First-principles data

cubic nickel diphosphide / rev-vdW-DF2 (remark: not checked against measurements) / ΔG_f at T = 200 °C (harmonic, reference states: solid Ni, black P) -0.400 eV/atom / ΔG_f at T = 300 °C (harmonic, reference states: solid Ni, black P) -0.395 eV/atom / ΔG_f at T = 400 °C (harmonic, reference states: solid Ni, black P) -0.389 eV/atom
a-InGaZnO4 at a low density of 4.75 g/cm³, O atom (bonded to 2 In, 1 Ga and 1 Zn; to 1 In, 1 Ga and 1 Zn without the defect; 2.73 Å from the defect) at an O vacancy (charge +2; the missing O was bonded to 2 In and 1 Ga; nearest metals In at 2.2 Å, Ga at 2.3 Å, Zn at 2.8 Å and In at 3.3 Å) / LAK on r2SCAN geometries (remark: such values missed their lab check; a learned potential made the glass; includes a lasting rearrangement of the glass) / ¹⁷O quadrupolar coupling constant C_Q 3.07 MHz